Simulation summary

## amorphous 1:2:1 indium-gallium-zinc oxide, O atom (bonded to 1 In, 2 Ga and 1 Zn; 2.55 Å from the defect) at interstitial H (charge -1; as H on metal; nearest metals Ga at 1.6 Å, Zn at 2.1 Å, In at 2.8 Å, Zn at 3.0 Å and Zn at 3.2 Å)
HSE06 on r2SCAN geometries results
remark: such values missed their lab check; a learned potential made the glass; usually not the lowest form at this charge
¹⁷O C_Q: 2.38 MHz